Calculated properties

formula  symmetry  system  method  remark  result
RbLiGeF₆  P312  -  SevenNet-l3i5 (machine-learned potential)  -  elastic constant C44 14.26 GPa; Poisson's ratio (Hill average) 0.290; longitudinal speed of sound in a polycrystal 3.864 km/s; transverse speed of sound in a polycrystal 2.102 km/s; elastic Debye temperature 275.9 K
ordered Rb₁.₅KLi₀.₅Sb  R3̄m  -  PET-OMat-S+D3(BJ) (machine-learned potential)  -  elastic constant C44 3.75 GPa; Poisson's ratio (Hill average) 0.280; longitudinal speed of sound in a polycrystal 2.679 km/s; transverse speed of sound in a polycrystal 1.480 km/s; elastic Debye temperature 145.9 K
Ga₆BAs₇  R3m  -  MACE-MPA-0 (machine-learned potential)  -  elastic constant C44 31.22 GPa; Poisson's ratio (Hill average) 0.283; Vickers hardness (empirical estimate) 5.345 GPa; longitudinal speed of sound in a polycrystal 4.802 km/s; transverse speed of sound in a polycrystal 2.643 km/s; elastic Debye temperature 311.5 K
Co3Pd  P-6m2  -  EAM (force field)  -  elastic constant C44 52.89 GPa; Poisson's ratio (Hill average) 0.355; longitudinal speed of sound in a polycrystal 5.132 km/s; transverse speed of sound in a polycrystal 2.431 km/s; elastic Debye temperature 353.6 K
CaPdIn₆  P4/mmm  -  PET-OMAD-S (machine-learned potential)  -  elastic constant C44 13.94 GPa; Poisson's ratio (Hill average) 0.372; longitudinal speed of sound in a polycrystal 3.238 km/s; transverse speed of sound in a polycrystal 1.463 km/s; elastic Debye temperature 168.3 K
Fe4IrGa5  P4/mmm  -  SevenNet-l3i5 (machine-learned potential)  -  elastic constant C44 74.13 GPa; Poisson's ratio (Hill average) 0.328; longitudinal speed of sound in a polycrystal 4.305 km/s; transverse speed of sound in a polycrystal 2.176 km/s; elastic Debye temperature 311.2 K
Co₇Ir  P6̄m2  -  MACE-MPA-0 (machine-learned potential)  -  elastic constant C44 84.67 GPa; Poisson's ratio (Hill average) 0.291; longitudinal speed of sound in a polycrystal 5.663 km/s; transverse speed of sound in a polycrystal 3.075 km/s; elastic Debye temperature 453.4 K
Mg₆TiSe₈  Fm3̄m  -  PBEsol+U  -  elastic constant C44 34.48 GPa; Poisson's ratio (Hill average) 0.230; longitudinal speed of sound in a polycrystal 4.930 km/s; transverse speed of sound in a polycrystal 2.919 km/s; elastic Debye temperature 347.4 K
CsAg₂TlSe₂  P3̄m1  -  PET-OMat-S (machine-learned potential)  -  elastic constant C44 11.51 GPa; Poisson's ratio (Hill average) 0.300; longitudinal speed of sound in a polycrystal 2.701 km/s; transverse speed of sound in a polycrystal 1.445 km/s; elastic Debye temperature 154.2 K
Ba₂IrRhBi₂F₂  P4̄m2  -  PET-MAD-S 1.6 (machine-learned potential)  -  elastic constant C44 33.06 GPa; Poisson's ratio (Hill average) 0.319; longitudinal speed of sound in a polycrystal 3.028 km/s; transverse speed of sound in a polycrystal 1.561 km/s; elastic Debye temperature 182.1 K
Cd4Be3S6Se  R3m  -  PET-MAD-S 1.6 (machine-learned potential)  -  elastic constant C44 18.27 GPa; Poisson's ratio (Hill average) 0.344; longitudinal speed of sound in a polycrystal 4.765 km/s; transverse speed of sound in a polycrystal 2.321 km/s; elastic Debye temperature 282.1 K
AgCu₅  P6̄2m  -  EAM (force field)  -  elastic constant C44 17.10 GPa; Poisson's ratio (Hill average) 0.421; longitudinal speed of sound in a polycrystal 3.948 km/s; transverse speed of sound in a polycrystal 1.454 km/s; elastic Debye temperature 209.0 K
CoSn  Pm3̄m  on the lattice of CoAl  GGA-PBEsol  -  elastic constant C44 182.9 GPa; Poisson's ratio (Hill average) 0.384; longitudinal speed of sound in a polycrystal 7.067 km/s; transverse speed of sound in a polycrystal 3.066 km/s; elastic Debye temperature 460.2 K
ordered Hf₀.₅Zr₀.₅Pd₆In  I4/mmm  -  MACE-MPA-0 (machine-learned potential)  -  elastic constant C44 77.71 GPa; Poisson's ratio (Hill average) 0.313; longitudinal speed of sound in a polycrystal 4.673 km/s; transverse speed of sound in a polycrystal 2.438 km/s; elastic Debye temperature 318.8 K
ordered Hg₀.₅Mg₀.₅Se₀.₅Te₀.₅  P3m1  -  SevenNet-0 (machine-learned potential)  -  elastic constant C44 10.57 GPa; Poisson's ratio (Hill average) 0.370; longitudinal speed of sound in a polycrystal 3.059 km/s; transverse speed of sound in a polycrystal 1.388 km/s; elastic Debye temperature 146.4 K
CoPtCu₆  P6̄m2  -  PET-OMat-S (machine-learned potential)  -  elastic constant C44 40.77 GPa; Poisson's ratio (Hill average) 0.354; longitudinal speed of sound in a polycrystal 4.520 km/s; transverse speed of sound in a polycrystal 2.146 km/s; elastic Debye temperature 311.1 K
MgHfZn  P4/nmm  -  PET-OMat-S (machine-learned potential)  -  elastic constant C44 60.68 GPa; Poisson's ratio (Hill average) 0.263; longitudinal speed of sound in a polycrystal 3.905 km/s; transverse speed of sound in a polycrystal 2.215 km/s; elastic Debye temperature 272.8 K
ScMn2Ga4  I4/mmm  -  HSE  doubtful  elastic constant C44 37.95 GPa; Poisson's ratio (Hill average) 0.241; longitudinal speed of sound in a polycrystal 4.562 km/s; transverse speed of sound in a polycrystal 2.664 km/s; elastic Debye temperature 343.5 K
Ga₄Al₂As₃Sb₃  P3m1  -  MACE-MPA-0 (machine-learned potential)  -  elastic constant C44 22.83 GPa; Poisson's ratio (Hill average) 0.290; Vickers hardness (empirical estimate) 3.911 GPa; longitudinal speed of sound in a polycrystal 4.279 km/s; transverse speed of sound in a polycrystal 2.325 km/s; elastic Debye temperature 258.5 K
Sn3SbO4F3  R3  -  SevenNet-l3i5 (machine-learned potential)  -  elastic constant C44 12.37 GPa; Poisson's ratio (Hill average) 0.180; longitudinal speed of sound in a polycrystal 2.345 km/s; transverse speed of sound in a polycrystal 1.465 km/s; elastic Debye temperature 176.1 K
Co₃Ni₅Al₄  P3m1  -  SevenNet-l3i5 (machine-learned potential)  -  elastic constant C44 43.93 GPa; Poisson's ratio (Hill average) 0.391; longitudinal speed of sound in a polycrystal 5.908 km/s; transverse speed of sound in a polycrystal 2.499 km/s; elastic Debye temperature 371.6 K
YNi4SnAl2  R-3m  -  MACE-MPA-0 (machine-learned potential)  -  elastic constant C44 27.03 GPa; Poisson's ratio (Hill average) 0.335; longitudinal speed of sound in a polycrystal 4.518 km/s; transverse speed of sound in a polycrystal 2.250 km/s; elastic Debye temperature 299.3 K
Y₂Sc₂O  P4/mmm  -  MACE-MPA-0 (machine-learned potential)  -  elastic constant C44 66.59 GPa; Poisson's ratio (Hill average) 0.240; longitudinal speed of sound in a polycrystal 5.648 km/s; transverse speed of sound in a polycrystal 3.302 km/s; elastic Debye temperature 389.7 K
HgCd₂S₂Se  P3m1  -  Stillinger-Weber (force field)  -  elastic constant C44 29.06 GPa; Poisson's ratio (Hill average) 0.268; longitudinal speed of sound in a polycrystal 4.085 km/s; transverse speed of sound in a polycrystal 2.299 km/s; elastic Debye temperature 257.4 K
GdCuO₂  R3̄m  -  SevenNet-l3i5 (machine-learned potential)  -  elastic constant C44 12.59 GPa; Poisson's ratio (Hill average) 0.378
Mg₂GeTe₄  I4̄2m  on the lattice of Mg2SiTe4  SevenNet-l3i5+D3(BJ) (machine-learned potential)  -  elastic constant C44 15.72 GPa; Poisson's ratio (Hill average) 0.372; longitudinal speed of sound in a polycrystal 2.803 km/s; transverse speed of sound in a polycrystal 1.267 km/s; elastic Debye temperature 132.7 K
W₂GaC  R3̄m  on the lattice of Nb2GaC  r²SCAN  -  elastic constant C44 -66.07 GPa
CrRu₃  Pm3̄m  on the lattice of CrCo3  GGA-PBEsol  -  elastic constant C44 514.3 GPa; largest spin moment on one atom 0.000 μB; Poisson's ratio (Hill average) 0.323; longitudinal speed of sound in a polycrystal 9.654 km/s; transverse speed of sound in a polycrystal 4.934 km/s; elastic Debye temperature 761.6 K
HfAgSi₂  P4/nmm  on the lattice of HfCuSi2  SevenNet-l3i5 (machine-learned potential)  -  elastic constant C44 59.20 GPa; Poisson's ratio (Hill average) 0.370; longitudinal speed of sound in a polycrystal 5.585 km/s; transverse speed of sound in a polycrystal 2.536 km/s; elastic Debye temperature 343.1 K
Ag2TlFeS4  I-4  -  PET-OMat-S (machine-learned potential)  -  elastic constant C44 21.38 GPa; Poisson's ratio (Hill average) 0.371; longitudinal speed of sound in a polycrystal 3.640 km/s; transverse speed of sound in a polycrystal 1.647 km/s; elastic Debye temperature 192.6 K
PbZnSnS3  P3m1  -  PET-OMAD-S (machine-learned potential)  doubtful: the cell is unstable against strain in DFT  elastic constant C44 31.68 GPa; Poisson's ratio (Hill average) 0.371; longitudinal speed of sound in a polycrystal 3.705 km/s; transverse speed of sound in a polycrystal 1.680 km/s; elastic Debye temperature 203.3 K
Tl₂IrBr₅  P4/mmm  -  MACE-MPA-0 (machine-learned potential)  -  elastic constant C44 2.22 GPa; Poisson's ratio (Hill average) 0.320; longitudinal speed of sound in a polycrystal 1.782 km/s; transverse speed of sound in a polycrystal 0.916 km/s; elastic Debye temperature 93.13 K